DFT results

[r2SCAN+rVV10] orthorhombic sodium silver neptunium selenide (NaAgNpSe₃) (space group Cmcm, #63): hole mass (along a) = 2.1 m_e, hole mass (along c) = 2.6 m_e, hole mass (along b) = 16 m_e
[r²SCAN] EuV2O6(IO3) (space group Pbcm): hole mass (along b) = 4.1 m_e, hole mass (along a) = 8.9 m_e, hole mass (along c) = 10 m_e
[r2SCAN+U] triclinic NiP₂TeO₈ (space group P1̄, #2): hole mass (at 22° from [111]) = 2.2 m_e, hole mass (at 26° from [1−10]) = 2.8 m_e, hole mass (at 13° from [10−1]) = 6.2 m_e
[r2SCAN+rVV10] rhombohedral rubidium yttrium tin sulfide (Rb₃Y₃SnS₈) (space group R3̄m, #166): hole mass (in the ab plane) = 0.71 m_e, hole mass (along c) = 7.3 m_e
[r2SCAN+rVV10] rhombohedral Cd₃GeBr₈ (space group R3̄m, #166): hole mass (in the ab plane) = 1.8 m_e, hole mass (along c) = 2.4 m_e
[r2SCAN+U] monoclinic barium tungsten fluoride (BaWF₇) (space group P2₁/c, #14): hole mass (at 13° from the normal to the ab plane) = 36 m_e
[r2SCAN+rVV10] orthorhombic rubidium sodium zinc chloride (Rb₂NaZnCl₅) (space group Cmc2₁, #36): hole mass (along a) = 1.3 m_e, hole mass (along c) = 20 m_e
[r2SCAN+rVV10] SnOF2 (space group Pca21): hole mass (along c) = 3.3 m_e, hole mass (along a) = 6.1 m_e
[r2SCAN+rVV10] orthorhombic barium zinc sulfide (Ba₂ZnS₃) (space group Pnma, #62): hole mass (along c) = 0.92 m_e, hole mass (along a) = 1.3 m_e, hole mass (along b) = 2.6 m_e
[r²SCAN] rhombohedral strontium metagermanate (SrGeO₃) (space group R3̄, #148): hole mass (in the ab plane) = 2.4 m_e, hole mass (along c) = 6.9 m_e
[r²SCAN] orthorhombic Tl₂Ca₄O₆(CO₃) (space group Imm2, #44): hole mass (along c) = 1.1 m_e, hole mass (along a) = 2.1 m_e, hole mass (along b) = 17 m_e
[r²SCAN] monoclinic K₂H₂P₂O₆·2H₂O (space group P2₁/c, #14): hole mass (along c) = 3.2 m_e, hole mass (along b) = 17 m_e
[r²SCAN] Rb2B10O14(OH)4·H2O (space group P-1): hole mass (at 7° from [110]) = 8.5 m_e, hole mass (at 13° from [1−10]) = 14 m_e, hole mass (at 13° from the normal to the ab plane) = 33 m_e
[r2SCAN+U+rVV10] RbNiAsCl6 (space group P312): hole mass (in the ab plane) = 13 m_e, hole mass (along c) = 14 m_e
[r2SCAN+rVV10] tetragonal cesium zinc chloride (Cs₃ZnCl₅) (space group I4/mcm, #140): hole mass (in the ab plane) = 2.7 m_e, hole mass (along c) = 21 m_e
[r2SCAN+rVV10] C13H16O (space group Cc): hole mass (at 2° from c) = 2.3 m_e, hole mass (along b) = 21 m_e, hole mass (at 2° from the normal to the bc plane) = 26 m_e
[r²SCAN] tetragonal lithium calcium tin sulfide (Li₂CaSnS₄) (space group I4̄2m, #121): hole mass (in the ab plane) = 1.1 m_e, hole mass (along c) = 1.4 m_e
[r²SCAN] monoclinic Na₂(SH)Br (space group P2₁/m, #11): hole mass (along b) = 0.74 m_e, hole mass (along a) = 4.5 m_e
[r²SCAN] Na2Cd(SO4)2 (space group C2/c): hole mass (at 9° from [10−1]) = 2.2 m_e, hole mass (at 18° from [101]) = 3.2 m_e, hole mass (along b) = 7.9 m_e
[r²SCAN] monoclinic lithium copper fluoride (Li₃CuF₇) (space group Cm, #8): hole mass (along b) = 2.5 m_e, hole mass (along c) = 4.9 m_e
[r2SCAN+rVV10] orthorhombic promethium actinium sulfide (PmAcS₃) (space group Pnma, #62): hole mass (along a) = 1.0 m_e, hole mass (along b) = 1.2 m_e, hole mass (along c) = 1.4 m_e
[r2SCAN+U] BaMgCrF7 (space group P21/c): hole mass (at 10° from [101]) = 45 m_e
[r²SCAN] PrPS4 (space group I41/acd): hole mass (in the ab plane) = 2.8 m_e, hole mass (along c) = 1.8 m_e
[r2SCAN+rVV10] RbYCuBr6 (space group P1): hole mass (at 10° from b) = 6.1 m_e, hole mass (at 14° from c) = 16 m_e, hole mass (at 17° from the normal to the bc plane) = 27 m_e